{"formula": "Y3Al5O12 garnet", "case": "substitutional rhodium impurity at the yttrium site, in the growth that favours it most, with chemical potentials relative to the elements of -0.69 eV for Rh and -8.43 eV for Y", "xc": "r²SCAN with HSE06 band edges", "remark": "an unsure finite-size correction; not checked against measurements", "defect formation energy ΔH_D,q (q = -3, E_F = E_V) [eV]": 16.22}
{"formula": "surface reaction CH3CH2OH* → CH3CHOH* + H* over Ir(111) in the presence of 3.1 adsorbed acac groups per nm²", "case": "1.61 nm² cell, acac: acetylacetonate", "xc": "optB88-vdW//rev-vdW-DF2", "remark": "the same calculation in rev-vdW-DF2 missed its lab check on clean surfaces' barriers; the layer has a lower arrangement that the search missed; the search may have missed a lower arrangement of the layer", "activation barrier relative to the adsorbed reactant [eV]": 1.00, "transition-state energy referenced to the vapour-phase reactant [eV]": 0.52}
{"formula": "interstitial La in amorphous GeO2", "case": "charge +3, Fermi level at mid-gap, mean over cells' lowest sites", "xc": "DD-PBE0 on r²SCAN geometries", "remark": "not checked against measurements; a learned potential made the glass", "solution energy relative to an isolated La atom [eV]": -10.61}
{"formula": "nitrogen interstitial in the subsurface region of NiSi2(111) (Si-terminated)", "case": "the most weakly bound atom of an adsorbed layer of 5.9 N atoms/nm² (3 per cell), with the others left on the surface, most stable site up to 2.58 Å deep", "xc": "r²SCAN+rVV10 on rescaled rev-vdW-DF2 geometries", "remark": "the same calculation in rev-vdW-DF2 missed its lab check on pure metals; the layer reconstructs the surface, and other reconstructions may be lower", "energy relative to adsorbed N [eV]": 0.27}
{"formula": "bare (100) surface of ZrN", "case": "ordered monolayer of the phosphonic acid C6H7O3P (R-PO(OH)2 → RPO3H* + ½ H2, R = phenyl), 3.82 molecules per nm², 2 per cell", "xc": "BEEF-vdW on rev-vdW-DF2 geometries", "remark": "this kind of calculation missed its lab check; such changes were mostly too negative", "work function difference (coated minus uncoated) [eV]": 0.08}
{"formula": "MgZnO2", "sg": "Pmc21", "case": "interstitial Na, an ordered alloy, with the pure elements as reservoirs", "xc": "r²SCAN with HSE06 band edges", "remark": "a lower state may be missing; not checked against measurements", "formation energy (E_F = E_g/2) [eV]": 0.18, "lowest-formation-energy charge state at midgap [e]": 1}
{"formula": "a-InGaO (In:Ga = 2:1)", "case": "O atom (bonded to 3 In and 1 Ga; 3.50 Å from the defect) at interstitial H (charge -1; as a hydroxyl; nearest metals In at 2.4 Å, Ga at 2.4 Å, In at 2.6 Å, In at 2.6 Å and In at 3.1 Å)", "xc": "r2SCAN", "remark": "not checked against measurements; a learned potential made the glass; metals trap two of the electrons, and in HSE06 such forms are almost never as stable as charge +1; includes a lasting rearrangement of the glass; without the cell's charged background, about 0.2 eV higher per unit of positive charge; with the core hole its sign may differ", "initial-state contribution to the O 1s binding energy shift from the average over O atoms in the defect-free film [eV]": 0.90, "ΔE_B(O 1s, initial state) with respect to the same site in the defect-free cell [eV]": 0.35}
{"formula": "α-Al2O3", "case": "substitutional zirconium impurity at the aluminum site adjacent to a substitutional yttrium impurity at the aluminum site, charge -1, spin 1, about C1 symmetry, nucleus: Zr with 6 O at 2.09 to 2.22 Å, part of the defect and with the most spin", "xc": "HSE06", "∫(ρ↑ − ρ↓) dV over the atom's Voronoi cell [electrons]": 1.096, "N_s↑ − N_s↓ in the atom's PAW sphere [electrons]": 0.087, "integrated p spin density inside the atomic PAW sphere [electrons]": 0.001, "N_d↑ − N_d↓ in the atom's PAW sphere [electrons]": 0.816, "f-orbital spin population in the atom's PAW sphere [electrons]": 0.002}
{"formula": "C", "sg": "Fd-3m", "case": "W on C's site, net spin 2 μB at charge 0 and 1 μB at charge -1", "xc": "HISS", "remark": "such values missed their lab check", "PL FWHM (0 K, electron capture, initial charge 0) [eV]": 0.11, "photoluminescence linewidth at 0 K for recombination of a valence-band hole with the defect in charge state -1 [eV]": 0.11}
{"formula": "single Mg adatom at a type-A step edge (square microfacet) of Ni(111)", "xc": "r²SCAN+rVV10", "remark": "this method missed its lab check on barriers", "upper-terrace surface diffusion activation energy, hop mechanism [eV]": 0.026, "activation energy for adatom hopping along the foot of the step [eV]": 0.158, "energy barrier for an adatom at the upper step edge to hop down to the lower terrace [eV]": 0.545, "Ehrlich–Schwoebel barrier for hopping (step-descent saddle energy minus terrace saddle energy) [eV]": 0.518, "interlayer diffusion barrier by the exchange (push-out) mechanism, from the upper step edge [eV]": 0.919, "Schwoebel barrier for exchange at the step edge (descent saddle less terrace saddle) [eV]": 0.893}
{"formula": "amorphous Ga-Zn oxide (Ga:Zn = 2:1)", "case": "Zn atom (bonded to 4 O; 3.44 Å from the defect) at an O vacancy holding one H (charge -1; as H on metal; the missing O was bonded to 3 Ga; nearest metals Ga at 1.5 Å, Ga at 2.0 Å, Zn at 2.7 Å, Ga at 2.8 Å and Zn at 3.4 Å)", "xc": "r2SCAN", "remark": "such values missed their lab check; a learned potential made the glass; metals trap two of the electrons", "nuclear quadrupole coupling constant C_Q of ⁶⁷Zn [MHz]": -28.9, "η_Q": 0.80}
{"formula": "Ge vacancy near the HfO2/Ge(001) interface", "case": "7.5 Å into the Ge from interface 1, the upper (001) face of Ge against HfO2, at a site bonded to 4 Ge", "xc": "TASK", "remark": "one site in one model; a nearby site is lower; a lower state of another sort isn't counted; not converged with the cell's size; the same calculation in HSE06 missed its lab check", "effective U for charge state -1 [eV]": 0.07}
{"formula": "Si-I", "case": "lithium interstitial defect adjacent to gold on a lattice site, net spin 3 μB at charge +1 and 2 μB at charge 0", "xc": "r2SCAN", "remark": "the spin is unsure; a lower electronic state was found; such barriers missed their lab check, and real ones can be far lower", "E_b (Marcus), electron capture, q = +1 [eV]": 1.33, "Marcus activation energy for hole capture by the defect in charge state 0 [eV]": 0.00}
{"formula": "zinc-blende GaAs", "sg": "F-43m", "case": "gallium monovacancy adjacent to a substitutional carbon impurity at the arsenic site, net spin 0 μB at charge 0 and 1 μB at charge -1, in a metastable form at charge -1", "xc": "DD-r²SCAN + one-dimensional multiphonon theory with HSE06 coupling", "remark": "the same atoms are lower as another defect; the pair isn't bound at some charges; such values missed their lab check badly, and real capture can be far faster", "direct NMP electron capture cross section, 300 K, charge state 0 [cm²]": 2.1e-15}
{"formula": "a-Ta2O5 (4.7 OH/nm²)", "case": "Cl atom (bonded to Ta of the surface; accepting an H bond from O) of reacted HCl (split into Cl (on Ta) and H (on O)), coverage 0.79 per nm²", "xc": "PBEsol ΔSCF on r²SCAN+rVV10 geometries", "remark": "not checked against measurements; one small patch, and a learned potential made the glass; the surface is metastable, as it has a lower form; other products may be lower", "Cl 2p3/2 XPS chemical shift referenced to the Cl atom bonded to H in the free HCl molecule [eV]": -4.47}
{"formula": "Mo3Si", "sg": "Pm-3n", "case": "freestanding (110) thin film (t = 1.12 nm), 13 atomic layers, both faces Si-terminated", "xc": "RPBE on rescaled r²SCAN geometries", "Fermi-level DOS per atom [states/(eV atom)]": 0.537}
{"formula": "the gas-phase ion-pair formation e⁻ + SnMe(OMe)2 → Sn(OMe)2⁺ (rearranged) + CH3⁻ + e⁻", "xc": "CCSD(T)//ωB97X-D3(BJ)", "remark": "not checked against measurements", "thermochemical threshold at 0 K [eV]": 9.12}
{"formula": "second transition state in the aqueous cleavage of the Si-Ge bond of SiH2(OH)-GeH3 (a cluster model of SiGe) by HF2⁻ with NH4⁺", "case": "3 further explicit waters, etchant at 1 mol/L, its parts already together, associative path; at this point: Si-Ge breaks", "xc": "B3LYP-D4/C-PCM", "length of the Si–Ge bond to the leaving group [Å]": 3.410, "modulus of the imaginary frequency ω_i [cm^-1]": 56}
{"formula": "MgO", "sg": "Fm-3m", "case": "Re on Mg's site, net spin 1 μB at charge +4 and 2 μB at charge +3", "xc": "r2SCAN", "remark": "an unsure charge correction; one charge would lose its carrier to a band", "ΔQ (+4/+3) [amu^½ Å]": 0.99, "largest single-atom relaxation between charge states +4 and +3 [Å]": 0.08}
{"formula": "bare Au(111)", "case": "Si atom (in SiH3; bonded to 3 H, and to Au of the surface) of the adsorbed product of the step SiH4 → SiH3* + H*, coverage 0.86 per nm²", "xc": "r²SCAN on r²SCAN+rVV10 geometries", "remark": "the real surface's full reconstruction is left out; the product may have lower forms", "ground-state Bader charge of Si [e]": 2.38, "Bader charge on Si in the core-hole state, including the charge of the hole [e]": 1.26, "change in adsorbate Bader electron population from the ground state to the core-hole state (overestimates electron transfer)": 1.06}
{"formula": "a-GaZnO (Ga:Zn = 1:1)", "case": "Zn atom (bonded to 4 O; to 5 O without the defect; 2.85 Å from the defect) at an O vacancy (charge +2; the missing O was bonded to 1 Ga and 3 Zn; nearest metals Ga at 2.2 Å, Zn at 2.7 Å, Zn at 2.8 Å, Zn at 2.8 Å and Zn at 3.1 Å)", "xc": "r2SCAN", "remark": "such values missed their lab check; a learned potential made the glass; includes a lasting rearrangement of the glass", "nuclear quadrupole coupling constant C_Q of ⁶⁷Zn [MHz]": -27.0, "η_Q": 0.76}
{"formula": "Al(C2H5)(dmap) adsorbed on Al/Cu-terminated η2-CuAl(001) (axes b < c < a)", "case": "dmap: 1-dimethylamino-2-propoxide", "xc": "rev-vdW-DF2", "intra-adsorbate Al–N bond length [Å]": 2.11, "maximum C-N bond length within the adsorbate [Å]": 1.49}
{"formula": "amorphous InGaZnO4 (cooled at 3 K/ps)", "case": "In atom (bonded to 6 O; 3.89 Å from the defect) at an O vacancy with one H 2.2 Å away (charge -1; as H on metal; the missing O was bonded to 2 Ga and 1 Zn; the metals nearest to the vacant site are Ga at 1.6 Å, Ga at 1.6 Å, Zn at 2.1 Å, Ga at 3.2 Å and Zn at 3.4 Å)", "xc": "LAK on r²SCAN geometries", "remark": "such values missed their lab check, which had only other elements; a learned potential made the glass; metals trap two of the electrons, and in HSE06 such forms are almost never as stable as charge +1", "C_Q (e²qQ/h) of ¹¹⁵In [MHz]": -190}
{"formula": "dissociation of adsorbed SiH4 into adsorbed SiH3 and adsorbed H on Ni-terminated δ-Ni2Si(100), axes ordered b < a < c, at a PF3 precoverage of 2.9 nm⁻²", "case": "1.05 nm² cell", "xc": "harmonic transition-state theory on RPBE//rev-vdW-DF2", "remark": "the layer rearranges into a higher form than its reference, and a lower one may exist", "log10 of the reverse rate constant in s⁻¹ at 300 °C, per site at unit coverages": 11.0}